First-principles data

formula; symmetry; experimental value; method; result
Sn₅SSe₂Te₂; Cm, #8; -; PET-OMat-S (machine-learned potential); "isotropic shear modulus μ (Hill approximation) 15.83 GPa; Hill-averaged Young's modulus 40.29 GPa; Poisson's ratio from the Hill-averaged bulk and shear moduli 0.273; v_L (polycrystal) 2.945 km/s; isotropic aggregate V_S 1.646 km/s; Debye temperature from elastic constants 176.5 K"
zinc-blende cadmium(II) sulfide; -; "CdS (P63mc): Young's modulus = 42 GPa; CdS (hexagonal, P63mc): shear modulus = 15 GPa (293 K, polycrystal average from single-crystal data)"; r²SCAN+rVV10; "isotropic shear modulus μ (Hill approximation) 15.88 GPa; Hill-averaged Young's modulus 43.96 GPa; C11 74.41 GPa; C12 57.71 GPa; C44 24.39 GPa"
Zn₆SeSTe₄; P3, #143; -; SevenNet-l3i5 (machine-learned potential); "isotropic shear modulus μ (Hill approximation) 18.82 GPa; Hill-averaged Young's modulus 49.98 GPa; C11 73.20 GPa; C12 39.43 GPa; C13 28.90 GPa; C33 96.11 GPa"
Fe2PtNi; R-3m; -; SevenNet-0 (machine-learned potential); "isotropic shear modulus μ (Hill approximation) 39.21 GPa; Hill-averaged Young's modulus 110.2 GPa; C11 253.3 GPa; C12 155.0 GPa; C13 142.6 GPa; C33 383.5 GPa"